Computed values

When a neutral vacancy on the Al sublattice (VAl) in ScInAlN3 (P3m1, trigonal) (24-atom supercell) is calculated with LDA (VWN) (remark: doubtful: the moment doesn't fit the electron count, so bands are partly filled on this k-mesh), the calculated maximum gap around the Fermi energy is 1.545 eV and the calculated energy of the lowest unoccupied state relative to the highest occupied state is 0.000 eV.
When a neutral vacancy on the Na sublattice (VNa) (site 2 of 3) in Na2SeO3 (P321, trigonal) (36-atom supercell, elemental reference states) is calculated with MACE-MPA-0 (machine-learned potential), the E_form is 2.6 eV.
We ran PBE on V substituting for Zr in Hf3ZrC4 (Pmmm) (1 in 4) and found that its energy of substitution is 1.8 eV.
When a sheet of 3R-MoS2 (R3m) (2 layers) is calculated with PBE+D3(BJ), the cleavage energy is 0.5 J/m².
When K4NaCl5 (I4/m) is calculated with PBEsol, the volume per atom is 28 Å3/atom.
We ran PBE on SnGeSi2O8 (C2, monoclinic) and found that its heat of formation is -2.1 eV per atom.
We ran PET-OMAD-S (machine-learned potential) on a Ge-on-As substitution (GeAs) (site 7 of 7) in SbAs7 (Pm, monoclinic) (substituted fraction x = 1/28) (remark: doubtful: it includes the strain energy of another functional's geometry) and found that its energy of substitution is 0.0 eV.
When BaCd2SbBi (P3m1, trigonal) is calculated with PBE, the heat of formation is -0.5 eV per atom.
We ran PBEsol on FeNbO4(010) (Cmmm, orthorhombic) (film thickness 10.1 Å) (remark: not the ground state) and found that its spin polarization near the Fermi level is -23.31 % and its largest local spin magnetic moment μ_spin is 3.954 μ_B.
When NiAs-type SnCu is calculated with PBEsol, the density of states N(E) averaged over approximately EF ± 0.4 eV is 0.300 states/eV per atom.
When YNbO4(100) (P2_1, monoclinic) (film thickness 15.3 Å) is calculated with PBE, the ionisation energy is 6.9 eV.
When ordered BeTe0.25Se0.75 (P-43m, cubic) is calculated with PBE+D3(BJ)+SOC, the mixing enthalpy with respect to F-43m BeTe and F-43m BeSe is 27.92 meV atom⁻¹.
We ran LDA on a neutral B vacancy (site 1 of 3) in AlB3N2P2 (Cm) (32-atom cell, from the pure elements) (remark: doubtful: it includes the strain energy of another functional's geometry) and found that its E_form is 2.7 eV.
We ran HSE06 on AgHF2(10-10) (R-3m, rhombohedral) (film thickness 8.9 Å) and found that its CBM depth below vacuum is 4.9 eV.
When Al4Hf3C6 (R-3m) is calculated with r2SCAN, the density of states N(E) averaged over approximately EF ± 0.4 eV is 0.124 states/eV per atom.
We ran rSCAN on a neutral Ge antisite on the Si site (GeSi) in ordered Ge0.875Si0.125 (Amm2, orthorhombic) (Si-rich limit, 32-atom supercell) (remark: doubtful: it includes the strain energy of another functional's geometry) and found that its E_form is -0.1 eV.